Simulation summary

uncovered (111) face of aluminum, surface Al atom (bonded to 9 Al, and to O of the adsorbate; level with the adsorbate-free surface's top heavy atom; one of 3 alike) beside intact adsorbed OH, coverage 0.91 per nm² / r²SCAN ΔSCF on r²SCAN+rVV10 geometries (remark: its lab check passed, but had no case like this) / Al 2p3/2 binding energy (referenced to the Fermi level, calibrated to one measured line) 73.17 eV / Al 2p3/2 CLS relative to the substrate component 0.52 eV / initial-state Al 2p3/2 chemical shift referenced to the substrate signal 0.56 eV / relaxation contribution to the Al 2p3/2 chemical shift with respect to the substrate peak -0.04 eV
SiO₂(0001) (α-quartz, 9.7 geminal silanols/nm²), Al atom (bonded to 3 Cl, and to O of the surface) of intact adsorbed AlCl3, coverage 0.70 per nm² / HSE06 ΔSCF on r²SCAN+rVV10 geometries (remark: its lab check passed, but had no case like this; its calibration, in a metal, may not carry over) / Al 2p3/2 XPS peak position on a binding-energy scale zeroed at the adsorbate-free surface's vacuum level and calibrated with one measured line 80.81 eV
pristine NiAl (110) facet, surface Al atom (bonded to 6 Ni and 4 Al, and to Zn of the adsorbate; level with the adsorbate-free surface's top heavy atom) beside reacted ZnMe2 (split into CH3Zn (on Al and Ni) and CH3 (on Al and Ni)), coverage 1.08 per nm² / r²SCAN ΔSCF on r²SCAN+rVV10 geometries (remark: its lab check passed, but had no case like this; its calibration, in a metal, may not carry over; other products may be lower) / Al 2p3/2 binding energy (referenced to the Fermi level, calibrated to one measured line) 72.30 eV
pristine RuAl (110) facet, Al atom (in CH3AlCl; bonded to C and Cl, and to 2 Ru of the surface) of reacted AlMeCl2 (split into CH3AlCl (on Ru) and Cl (on Al and Ru)), coverage 1.00 per nm² / PBEsol ΔSCF on r²SCAN+rVV10 geometries (remark: its lab check passed, but had no case like this; its calibration, in a metal, may not carry over; other products may be lower) / Al 2p3/2 binding energy (referenced to the Fermi level, calibrated to one measured line) 72.86 eV
bare α-Al2O3(0001), surface Al atom (bonded to 3 O, and to O of the adsorbate; 0.3 Å above the adsorbate-free surface's top heavy atom) beside intact adsorbed CO2, coverage 0.73 per nm² / r²SCAN ΔSCF on r²SCAN+rVV10 geometries (remark: its calibration, in a metal, may not carry over) / Al 2p3/2 XPS peak position on a binding-energy scale zeroed at the adsorbate-free surface's vacuum level and calibrated with one measured line 79.11 eV
Mo(110), with half a layer of O in threefold hollows (2×1), Al atom (bonded to 2 C and Cl, and to O of the surface) of intact adsorbed AlMe2Cl, coverage 0.89 per nm² / PBEsol ΔSCF on r²SCAN+rVV10 geometries (remark: its lab check passed, but had no case like this; its calibration, in a metal, may not carry over; at best metastable, as a reacted form is lower) / Al 2p3/2 binding energy (referenced to the Fermi level, calibrated to one measured line) 73.31 eV
pristine AlN (101̄0) facet, surface Al atom (bonded to 3 N, and to Cl of the adsorbate; level with the adsorbate-free surface's top heavy atom; Al-N 1.79 to 1.90 Å, Al-adsorbate Cl 2.32 Å; one of 2 alike) beside intact adsorbed TiCl4, coverage 1.08 per nm² / r²SCAN ΔSCF on r²SCAN+rVV10 geometries (remark: its lab check passed, but had no case like this; partly dissociated, with a bond stretched by over 18%; its calibration, in a metal, may not carry over) / Al 2p3/2 XPS peak position on a binding-energy scale zeroed at the adsorbate-free surface's vacuum level and calibrated with one measured line 78.00 eV
uncovered (111) face of iridium, Al atom (bonded to 2 Cl and C, and to 3 Ir of the surface) of intact adsorbed AlMeCl2, coverage 0.98 per nm² / PBEsol ΔSCF on r²SCAN+rVV10 geometries (remark: its lab check passed, but had no case like this; its calibration, in a metal, may not carry over) / Al 2p3/2 binding energy (referenced to the Fermi level, calibrated to one measured line) 73.41 eV